Calculated properties

DFT (r2SCAN) predicts that In5S8 (#216) has an interband ε2 (3 eV) of 1.6 and an interband ε2 (5 eV) of 8.4.
DFT (r2SCAN) predicts that Pd6Au5Sn (#71) has an interband ε2 (3 eV) of 9.2 and an interband ε2 (5 eV) of 5.5.
DFT (r2SCAN) gives Hf2Ni6Ga (#164) an interband ε2 (3 eV) of 13 and an interband ε2 (5 eV) of 7.8.
DFT (r2SCAN) gives CaNi4Zn8 (#139) an interband ε2 (3 eV) of 16 and an interband ε2 (5 eV) of 4.9.
DFT (r2SCAN) predicts that IrAuSn2 (#164) has an interband ε2 (3 eV) of 11 and an interband ε2 (5 eV) of 9.0.
DFT (r2SCAN) predicts that Sr8Pd3Pt2 (#65) has an interband ε2 (3 eV) of 4.2 and an interband ε2 (5 eV) of 4.0.
DFT (r2SCAN) gives CuAuZn4 (C2/m) an interband ε2 (3 eV) of 9.4 and an interband ε2 (5 eV) of 3.9.
DFT (r2SCAN) predicts that Ti2VFe3 (#123) has an interband ε2 (0.5 eV) of 37, an interband ε2 (0.75 eV) of 35, an interband ε2 (1 eV) of 31, an interband ε2 (1.25 eV) of 26, an interband ε2 (1.5 eV) of 22 and an interband ε2 (2 eV) of 19.
r2SCAN+rVV10 gives Sr2SnAs2 (#127) an interband ε2 (0.5 eV) of 36, an interband ε2 (0.75 eV) of 21, an interband ε2 (1 eV) of 17, an interband ε2 (1.25 eV) of 14, an interband ε2 (1.5 eV) of 14 and an interband ε2 (2 eV) of 13.
DFT (r2SCAN) gives ErFe2B2 (#139) an interband ε2 (0.5 eV) of 30, an interband ε2 (0.75 eV) of 30, an interband ε2 (1 eV) of 27, an interband ε2 (1.25 eV) of 28, an interband ε2 (1.5 eV) of 24 and an interband ε2 (2 eV) of 21.
DFT (r2SCAN) predicts that Mg5InGa4 (#123) has an interband ε2 (3 eV) of 15 and an interband ε2 (5 eV) of 1.5.
DFT (r2SCAN) gives Ca2NiAl3 (#194) an interband ε2 (0.5 eV) of 41, an interband ε2 (0.75 eV) of 38, an interband ε2 (1 eV) of 30, an interband ε2 (1.25 eV) of 30, an interband ε2 (1.5 eV) of 27 and an interband ε2 (2 eV) of 20.
DFT (r2SCAN) gives SrRh2Ga5 (Immm) an interband ε2 (3 eV) of 7.6 and an interband ε2 (5 eV) of 7.9.
DFT (r2SCAN) predicts that CaLa3Rh2Si6 (#191) has an interband ε2 (3 eV) of 13 and an interband ε2 (5 eV) of 10.
DFT (r2SCAN) gives ZrPdGa2 (#123) an interband ε2 (3 eV) of 15 and an interband ε2 (5 eV) of 10.
DFT (r2SCAN) gives CaHfPt2 (P4/mmm) an interband ε2 (0.5 eV) of 46, an interband ε2 (0.75 eV) of 42, an interband ε2 (1 eV) of 36, an interband ε2 (1.25 eV) of 19, an interband ε2 (1.5 eV) of 13 and an interband ε2 (2 eV) of 8.8.
DFT (r2SCAN) predicts that Zr8RhPd3 (P4/mmm) has an interband ε2 (3 eV) of 13 and an interband ε2 (5 eV) of 11.
DFT (r2SCAN) gives Y3MgPd3 (#63) an interband ε2 (0.5 eV) of 87, an interband ε2 (0.75 eV) of 57, an interband ε2 (1 eV) of 40, an interband ε2 (1.25 eV) of 28, an interband ε2 (1.5 eV) of 20 and an interband ε2 (2 eV) of 12.
DFT (r2SCAN) gives Sc2WRuC3 (Cm) an interband ε2 (0.5 eV) of 41, an interband ε2 (0.75 eV) of 37, an interband ε2 (1 eV) of 33, an interband ε2 (1.25 eV) of 30, an interband ε2 (1.5 eV) of 25 and an interband ε2 (2 eV) of 19.
DFT (r2SCAN) gives L21 Au2TiIn an interband ε2 (0.5 eV) of 32, an interband ε2 (0.75 eV) of 30, an interband ε2 (1 eV) of 27, an interband ε2 (1.25 eV) of 24, an interband ε2 (1.5 eV) of 20 and an interband ε2 (2 eV) of 22.
DFT (r2SCAN) gives Ti4Rh7Si6 (#229) an interband ε2 (0.5 eV) of 1.9, an interband ε2 (0.75 eV) of 8.3, an interband ε2 (1 eV) of 26, an interband ε2 (1.25 eV) of 29, an interband ε2 (1.5 eV) of 43 and an interband ε2 (2 eV) of 24.
DFT (r2SCAN) gives SrZnC (#12) an interband ε2 (0.5 eV) of 20, an interband ε2 (0.75 eV) of 7.7, an interband ε2 (1 eV) of 6.8, an interband ε2 (1.25 eV) of 8.0, an interband ε2 (1.5 eV) of 9.0 and an interband ε2 (2 eV) of 5.2.
DFT (r2SCAN) predicts that FeZn2Al (#139) has an interband ε2 (0.5 eV) of 26, an interband ε2 (0.75 eV) of 24, an interband ε2 (1 eV) of 30, an interband ε2 (1.25 eV) of 33, an interband ε2 (1.5 eV) of 28 and an interband ε2 (2 eV) of 26.
DFT (r2SCAN) gives MgNi2Ge (#63) an interband ε2 (3 eV) of 11 and an interband ε2 (5 eV) of 7.7.